Computed values

TiO (space group P-62m), -0.8% biaxial strain in the (10-10) plane; HSE06; lowest ω_opt(Γ) (< 0 if imaginary): 263.1 cm⁻¹
ScTa2Ga4 (space group I4/mmm); MS2; formation energy: -0.43 eV atom⁻¹
Al₂InB₂As₅ (space group R3m); PBEsol; formation energy: 0.05 eV atom⁻¹
Nb2In (space group I4/mmm); PBEsol+DMFT; largest lasting magnetic moment of any d shell in the paramagnetic regime: 0.136 Bohr magnetons; maximum equal-time d-shell moment: 1.754 Bohr magnetons; m*/m_band: 1.131